DFT results

## K3Ce3ZrS8 (R-3m)
r²SCAN+rVV10 results
volume: 28.6 Å³ per atom

## CsPb2VBr8 (P-1)
r²SCAN+U+rVV10 results
volume: 33.2 Å³ per atom

## Mg2Au9Zn3 (C222)
r²SCAN results
volume: 17.6 Å³ per atom

## K2LiVAs2 (Ibam)
r²SCAN+rVV10 results
volume: 24.5 Å³ per atom